DFT results

cubic WRh3 intermetallic (Pm-3m, No. 221), (111) slab, t_film = 11.0 Å
functional: r2SCAN
mean nearest-neighbour distance: 2.604 Å
geometric slab thickness excluding atomic radii: 8.784 Å
shortest interatomic distance d_min: 2.552 Å

NpAu2Si2 (I4/mmm), (100) surface, 8.3 Å film
functional: PBEsol
mean nearest-neighbour distance: 2.536 Å
geometric slab thickness excluding atomic radii: 6.392 Å
shortest interatomic distance d_min: 2.301 Å

monoclinic yttrium copper oxide (Y2Cu2O5) (C2/m, No. 12), (100) slab, t_film = 22.9 Å
functional: r2SCAN
mean nearest-neighbour distance: 1.974 Å
geometric slab thickness excluding atomic radii: 21.39 Å
shortest interatomic distance d_min: 1.864 Å

tetragonal hafnium ruthenium silicide (HfRu2Si2) (I4/mmm, No. 139), (100) slab, t_film = 6.1 Å
functional: r2SCAN
mean nearest-neighbour distance: 2.441 Å
geometric slab thickness excluding atomic radii: 4.230 Å
shortest interatomic distance d_min: 2.285 Å

BaTaRhO6 (P312), (11-20) surface, 5.3 Å film
functional: r2SCAN
mean nearest-neighbour distance: 1.922 Å
geometric slab thickness excluding atomic radii: 5.042 Å
shortest interatomic distance d_min: 1.766 Å

tetragonal nickel zinc arsenide (Ni5Zn2As) (I4/mmm, No. 139), (100) slab, t_film = 9.0 Å
functional: r2SCAN
mean nearest-neighbour distance: 2.430 Å
geometric slab thickness excluding atomic radii: 7.473 Å
shortest interatomic distance d_min: 2.341 Å

TaNbCrRu intermetallic, film with its surfaces parallel to the (110) planes, about 11 Å thick, with vanadium in place of the outermost chromium
functional: PBEsol
mean nearest-neighbour distance: 2.626 Å
height difference Δz between the highest and lowest atoms: 8.850 Å
distance from a substituted site to the nearest host atom in the film: 2.614 Å

PtNi3Al6 (P3m1), (11-20) surface, 6.1 Å film
functional: r2SCAN
mean nearest-neighbour distance: 2.411 Å
geometric slab thickness excluding atomic radii: 4.219 Å
shortest interatomic distance d_min: 2.345 Å

rhombohedral CuAl4 intermetallic (R-3m, No. 166), (0001) slab, t_film = 11.1 Å
functional: r2SCAN
mean nearest-neighbour distance: 2.663 Å
geometric slab thickness excluding atomic radii: 8.617 Å
shortest interatomic distance d_min: 2.573 Å

Ta2MoN3 (Pmc21), (010) surface, 8.9 Å film
functional: r2SCAN
mean nearest-neighbour distance: 2.021 Å
geometric slab thickness excluding atomic radii: 8.034 Å
shortest interatomic distance d_min: 1.968 Å

hexagonal Zr2NiZn3 intermetallic (P6_3/mmc, No. 194), (10-10) slab, t_film = 8.8 Å
functional: r2SCAN
mean nearest-neighbour distance: 2.658 Å
geometric slab thickness excluding atomic radii: 7.404 Å
shortest interatomic distance d_min: 2.522 Å

rhombohedral tantalum carbide (Ta3C2) (R-3c, No. 167), (10-11) slab, t_film = 9.0 Å
functional: r2SCAN
mean nearest-neighbour distance: 2.119 Å
geometric slab thickness excluding atomic radii: 7.881 Å
shortest interatomic distance d_min: 2.039 Å

tetragonal Ti4FeRh intermetallic (P4/mmm, No. 123), (101) slab, t_film = 8.6 Å
functional: r2SCAN
mean nearest-neighbour distance: 2.488 Å
geometric slab thickness excluding atomic radii: 7.553 Å
shortest interatomic distance d_min: 2.279 Å

rhombohedral iridium platinum telluride (IrPtTe6) (R-3, No. 148), (11-20) slab, t_film = 13.1 Å
functional: r2SCAN
mean nearest-neighbour distance: 2.629 Å
geometric slab thickness excluding atomic radii: 12.71 Å
shortest interatomic distance d_min: 2.567 Å

tetragonal ordered CaSe0.8Te0.2 (001) (I4/m, No. 87), t_film = 11.9 Å
functional: HSE06
mean nearest-neighbour distance: 2.947 Å
geometric slab thickness excluding atomic radii: 9.694 Å
shortest interatomic distance d_min: 2.909 Å

tetragonal PbSn2SSe2 (110) (I4/mmm, No. 139), t_film = 14.8 Å
functional: PBEsol
mean nearest-neighbour distance: 2.821 Å
geometric slab thickness excluding atomic radii: 11.70 Å
shortest interatomic distance d_min: 2.775 Å